When the reaction Ru(chd)(CO)3 → Ru(chd)(CO)2* + CO* (Ru(chd)(CO)3 = tricarbonyl(1,3-cyclohexadiene)ruthenium) at a full inhibitor layer of bis(dimethylamino)dimethylsilane (bound by SiMe2(NMe2)2 → SiC6H17N2* + ½ H2; 1.9 per nm²), less one molecule per cell, on bare Ru(0001) slab (slab cell with a surface area of 1.57 nm²) is calculated with optB88-vdW//r2SCAN+rVV10 (remark: not checked against measurements), the ΔE_rxn (separated reactants → adsorbed products) is -3.29 eV.